Task: estimate the r²SCAN+rVV10 result for Cs2CuBr4 (Pnma).
Answer: mean phonon frequency (Cs) 51 cm-1, mean phonon frequency (Cu) 154 cm-1 and mean phonon frequency (Br) 86 cm-1

Q: What does DFT-r2SCAN give for the titanium iridium silicide TiIrSi (No. 62)?
A: The mean phonon frequency (Ti) is 205 cm-1, the mean phonon frequency (Ir) is 133 cm-1 and the mean phonon frequency (Si) is 363 cm-1.

Task: estimate the DFT-r2SCAN result for K2MgF4 (I4/mmm).
Answer: mean phonon frequency (K) 140 cm-1, mean phonon frequency (Mg) 362 cm-1 and mean phonon frequency (F) 256 cm-1

Q: What does r²SCAN+rVV10 give for TaNiS5 (Cmcm)?
A: The mean phonon frequency (Ni) is 242 cm-1, the mean phonon frequency (Ta) is 151 cm-1 and the mean phonon frequency (S) is 256 cm-1.

Task: estimate the DFT-r2SCAN result for the strontium ruthenium oxide Sr7Ru4O19 (No. 12).
Answer: mean phonon frequency (Sr) 122 cm-1, mean phonon frequency (Ru) 259 cm-1 and mean phonon frequency (O) 384 cm-1

Q: What does DFT-r2SCAN give for YPd2Ga intermetallic (No. 62)?
A: The mean phonon frequency (Y) is 122 cm-1, the mean phonon frequency (Pd) is 117 cm-1 and the mean phonon frequency (Ga) is 173 cm-1.

Q: What does DFT-r2SCAN give for AgZnF3 (R-3)?
A: The mean phonon frequency (Ag) is 78 cm-1, the mean phonon frequency (Zn) is 188 cm-1 and the mean phonon frequency (F) is 260 cm-1.

Task: estimate the DFT-r2SCAN result for ordered Hg0.5Zn0.5S (No. 26).
Answer: mean phonon frequency (Hg) 58 cm-1, mean phonon frequency (Zn) 144 cm-1 and mean phonon frequency (S) 254 cm-1

Q: What does r²SCAN+U give for the titanium vanadium fluoride TiVF6 (No. 148)?
A: The mean phonon frequency (Ti) is 363 cm-1, the mean phonon frequency (V) is 274 cm-1 and the mean phonon frequency (F) is 293 cm-1.

Q: What does DFT-r2SCAN give for Tm6Zn23 intermetallic (No. 225)?
A: The mean phonon frequency (Tm) is 97 cm-1 and the mean phonon frequency (Zn) is 142 cm-1.

Q: What does DFT-r2SCAN give for the silver copper fluoride Ag5CuF8 (No. 82)?
A: The mean phonon frequency (Ag) is 91 cm-1, the mean phonon frequency (Cu) is 195 cm-1 and the mean phonon frequency (F) is 232 cm-1.

Q: What does DFT-r2SCAN give for TaLiTeO6 (No. 146)?
A: The mean phonon frequency (Li) is 356 cm-1, the mean phonon frequency (Ta) is 183 cm-1, the mean phonon frequency (Te) is 268 cm-1 and the mean phonon frequency (O) is 466 cm-1.

Task: estimate the DFT-r2SCAN result for Sr3Si2B6O16 (P-1).
Answer: mean phonon frequency (Sr) 130 cm-1, mean phonon frequency (Si) 605 cm-1, mean phonon frequency (B) 863 cm-1 and mean phonon frequency (O) 552 cm-1

Q: What does DFT-r2SCAN give for 3R-calcium digermanide?
A: The mean phonon frequency (Ca) is 170 cm-1 and the mean phonon frequency (Ge) is 161 cm-1.

Q: What does DFT-r2SCAN give for the potassium sodium vanadium oxide KNaV2O6 (No. 15)?
A: The mean phonon frequency (K) is 129 cm-1, the mean phonon frequency (Na) is 187 cm-1, the mean phonon frequency (V) is 405 cm-1 and the mean phonon frequency (O) is 426 cm-1.

Q: What does DFT-r2SCAN give for the copper vanadium oxide CuV3O8 (No. 2)?
A: The mean phonon frequency (Cu) is 194 cm-1, the mean phonon frequency (V) is 362 cm-1 and the mean phonon frequency (O) is 431 cm-1.

Task: estimate the r²SCAN+rVV10 result for Au2O7Se2 (No. 32).
Answer: mean phonon frequency (Au) 148 cm-1, mean phonon frequency (Se) 248 cm-1 and mean phonon frequency (O) 461 cm-1

Q: What does DFT-r2SCAN give for ScInF6 (R-3)?
A: The mean phonon frequency (Sc) is 313 cm-1, the mean phonon frequency (In) is 186 cm-1 and the mean phonon frequency (F) is 279 cm-1.

Q: What does DFT-r2SCAN give for K2H7P3O9 (P-1)?
A: The mean phonon frequency (K) is 119 cm-1, the mean phonon frequency (H) is 1518 cm-1, the mean phonon frequency (P) is 563 cm-1 and the mean phonon frequency (O) is 466 cm-1.

Q: What does DFT-r2SCAN give for gamma-zirconium monohydride?
A: The mean phonon frequency (Zr) is 150 cm-1 and the mean phonon frequency (H) is 1230 cm-1.

Q: What does r²SCAN+rVV10 give for the copper mercury tin selenide Cu2HgSnSe4 (No. 31)?
A: The mean phonon frequency is 130 cm-1, the Debye temperature of the mean phonon frequency is 250 K, the widest phonon gap is 18 cm-1, the zero point energy is 24.3 meV/atom and the isochoric specific heat at 298 K is 0.251 J/(g K).

Q: What does DFT-r2SCAN give for strontium gallium tantalate (Sr2GaTaO6) (No. 12)?
A: The mean phonon frequency (Sr) is 130 cm-1, the mean phonon frequency (Ga) is 240 cm-1, the mean phonon frequency (Ta) is 191 cm-1 and the mean phonon frequency (O) is 418 cm-1.

Q: What does DFT-r2SCAN give for tetragonal zirconium oxide sulfide (No. 129)?
A: The mean phonon frequency (Zr) is 201 cm-1, the mean phonon frequency (O) is 466 cm-1 and the mean phonon frequency (S) is 277 cm-1.

Task: estimate the DFT-r2SCAN result for the iron aluminum silicide Fe4Al3Si (No. 123).
Answer: mean phonon frequency (Fe) 224 cm-1, mean phonon frequency (Al) 311 cm-1 and mean phonon frequency (Si) 339 cm-1

Q: What does r²SCAN+U+rVV10 give for the rubidium lithium chromium iodide Rb2LiCrI6 (No. 12)?
A: The mean phonon frequency (Rb) is 51 cm-1, the mean phonon frequency (Li) is 217 cm-1, the mean phonon frequency (Cr) is 199 cm-1 and the mean phonon frequency (I) is 72 cm-1.

Q: What does r²SCAN+U give for divanadium trioxide (V2O3) (No. 15)?
A: The mean phonon frequency (V) is 287 cm-1 and the mean phonon frequency (O) is 456 cm-1.

Q: What does DFT-r2SCAN give for the titanium cobalt phosphide TiCoP (No. 62)?
A: The mean phonon frequency is 287 cm-1, the Debye temperature of the mean phonon frequency is 550 K, the widest phonon gap is 68 cm-1, the zero point energy is 53.3 meV/atom and the isochoric specific heat at 298 K is 0.459 J/(g K).

Q: What does DFT-r2SCAN give for Ba(O2)3 (C2/c)?
A: The mean phonon frequency (Ba) is 84 cm-1 and the mean phonon frequency (O) is 347 cm-1.

Q: What does DFT-r2SCAN give for the magnesium zirconium nitride MgZr3N (No. 221)?
A: The mean phonon frequency (Mg) is 251 cm-1, the mean phonon frequency (Zr) is 155 cm-1 and the mean phonon frequency (N) is 471 cm-1.

Q: What does DFT-r2SCAN give for CoCaOS (No. 186)?
A: The mean phonon frequency (Ca) is 202 cm-1, the mean phonon frequency (Co) is 192 cm-1, the mean phonon frequency (O) is 393 cm-1 and the mean phonon frequency (S) is 253 cm-1.

Q: What does r²SCAN+rVV10 give for Rb2AuBi intermetallic (No. 63)?
A: The mean phonon frequency (Rb) is 65 cm-1, the mean phonon frequency (Au) is 60 cm-1 and the mean phonon frequency (Bi) is 73 cm-1.

Q: What does r²SCAN+U+rVV10 give for the cobalt zirconium bromide CoZrBr6 (No. 15)?
A: The mean phonon frequency (Co) is 138 cm-1, the mean phonon frequency (Zr) is 162 cm-1 and the mean phonon frequency (Br) is 113 cm-1.